Simulation summary

When Ti$_{3}$Ga(100) surface in Pmmn, #59 (4.6 Å film) is calculated with r2SCAN meta-GGA, the surface formation energy is 2.02 J/m².
We ran HSE12 on a B2CNi2Tb(100) slab in #139 (5.2 Å film) (remark: doubtful: it includes the strain energy of another functional's geometry) and found that its surface formation energy is 2.31 J/m².
We ran HSE06 hybrid DFT on MgPb$_{2}$SSe$_{2}$(11$\bar{2}$0) surface in P3m1, #156 (10.2 Å film) and found that its surface formation energy is 0.32 J/m².
When YGeS(101) surface in P4/nmm, #129 (10.3 Å film) is calculated with r²SCAN+D3(BJ), the surface formation energy is 1.13 J/m².
We ran r2SCAN meta-GGA on Ge$_{5}$SSe$_{3}$Te(11$\bar{2}$0) surface in R3m, #160 (7.9 Å film) and found that its surface formation energy is 0.23 J/m².
When MgNiSi(100) surface in P4/nmm, #129 (3.8 Å film) is calculated with r²SCAN+rVV10, the surface formation energy is 1.49 J/m².
We ran HSE06 hybrid DFT on SnSeTe(100) surface in C2/m, #12 (11.6 Å film) (remark: doubtful: it includes the strain energy of another functional's geometry) and found that its surface formation energy is 0.05 J/m².
When CaMg$_{4}$Au$_{2}$(001) surface in P4$_{2}$/mnm, #136 (8.9 Å film) is calculated with vdW-DF-cx (remark: doubtful: it includes the strain energy of another functional's geometry), the surface formation energy is 1.15 J/m².
When Ag$_{4}$Cu$_{3}$(110) surface in C2/m, #12 (10.9 Å film) is calculated with MACE-MPA-0 (machine-learned potential), the surface formation energy is 1.00 J/m².
When SrRh$_{2}$Zn$_{2}$(100) surface in I4/mmm, #139 (6.4 Å film) is calculated with r2SCAN meta-GGA, the surface formation energy is 1.26 J/m².
We ran r2SCAN meta-GGA on Mg$_{3}$NiIn$_{3}$Ge$_{2}$(10$\bar{1}$0) surface in P$\bar{6}$2m, #189 (18.8 Å film) and found that its surface formation energy is 0.63 J/m².
When SrIn$_{5}$(10$\bar{1}$0) surface in P6/mmm, #191 (17.9 Å film) is calculated with DFT-LDA (remark: doubtful: it includes the strain energy of another functional's geometry), the surface formation energy is 0.84 J/m².
When the (110) surface of In3Se2S2 in C2/m (3.7 Å film) is calculated with HSE06 hybrid DFT (remark: doubtful: it includes the strain energy of another functional's geometry), the surface formation energy is 0.31 J/m².
When Y$_{3}$Rh$_{2}$NiIn$_{3}$(10$\bar{1}$0) surface in P$\bar{6}$2m, #189 (19.3 Å film) is calculated with DFT-LDA (remark: doubtful: it includes the strain energy of another functional's geometry), the surface formation energy is 1.67 J/m².
When MgBeSe$_{2}$(110) surface in I$\bar{4}$2d, #122 (6.0 Å film) is calculated with GGA-PBEsol, the surface formation energy is 0.54 J/m².
We ran GGA-PBEsol on Np$_{2}$Ni$_{2}$In(100) surface in P4/mbm, #127 (3.5 Å film) (remark: not the ground state) and found that its surface formation energy is 1.63 J/m².
When MoP(110) surface in I4$_{1}$md, #109 (7.9 Å film) is calculated with BEEF-vdW (remark: doubtful: it includes the strain energy of another functional's geometry), the surface formation energy is 1.97 J/m².
When Sc$_{2}$RuGeSi(010) surface in C2/m, #12 (6.1 Å film) is calculated with r2SCAN meta-GGA, the surface formation energy is 2.06 J/m².
When NaCd$_{4}$As$_{3}$(11$\bar{2}$0) surface in R$\bar{3}$m, #166 (6.7 Å film) is calculated with SOGGA (remark: doubtful: it includes the strain energy of another functional's geometry), the surface formation energy is 0.56 J/m².
When BaSrPt(11$\bar{2}$0) surface in P3m1, #156 (11.0 Å film) is calculated with GGA-PBEsol, the surface formation energy is 0.59 J/m².
We ran BEEF-vdW on Sc$_{2}$SiSe(11$\bar{2}$0) surface in R$\bar{3}$m, #166 (3.8 Å film) (remark: doubtful: it includes the strain energy of another functional's geometry) and found that its surface formation energy is 1.09 J/m².
When ZrNb$_{3}$N$_{4}$(11$\bar{2}$0) surface in P$\bar{6}$m2, #187 (6.0 Å film) is calculated with SevenNet-0 (machine-learned potential), the surface formation energy is 1.69 J/m².
We ran HSE06 hybrid DFT on the (001) surface of orthorhombic CsMnO4 in Pnma (7.9 Å film) and found that its surface formation energy is 0.08 J/m².
When ZrAg$_{2}$In(110) surface in P4mm, #99 (4.5 Å film) is calculated with r2SCAN meta-GGA, the surface formation energy is 1.12 J/m².
When Sr$_{2}$Au$_{3}$Al$_{6}$(10$\bar{1}$0) surface in P$\bar{6}$2m, #189 (20.6 Å film) is calculated with HSE06 hybrid DFT (remark: doubtful: it includes the strain energy of another functional's geometry), the surface formation energy is 0.99 J/m².
We ran PBEsol+U on BaMnAs$_{2}$O$_{8}$(100) surface in C2/m, #12 (8.1 Å film) (remark: not the ground state; doubtful: it includes the strain energy of another functional's geometry) and found that its surface formation energy is 1.40 J/m².
When Ti$_{2}$NiAl(100) surface in I4/mmm, #139 (10.3 Å film) is calculated with MEAM (force field), the surface formation energy is 2.10 J/m².
When Cs$_{2}$SrZn$_{2}$Se$_{4}$(110) surface in C2/m, #12 (12.2 Å film) is calculated with r2SCAN meta-GGA, the surface formation energy is 0.34 J/m².
When the (010) surface of LaTaN2O in Pbcm (11.2 Å film) is calculated with HSE06 hybrid DFT, the surface formation energy is 1.35 J/m².
When anticotunnite Mg$_{2}$Si(001) surface (4.0 Å film) is calculated with GGA-PBEsol, the surface formation energy is 0.77 J/m².
When Ca$_{2}$Mg$_{3}$Ir(10$\bar{1}$0) surface in P6$_{3}$/mmc, #194 (5.1 Å film) is calculated with vdW-DF-cx (remark: doubtful: it includes the strain energy of another functional's geometry), the surface formation energy is 1.00 J/m².
We ran PET-OMAD-S (machine-learned potential) on YScRhPt(110) surface in P4mm, #99 (7.0 Å film) and found that its surface formation energy is 1.26 J/m².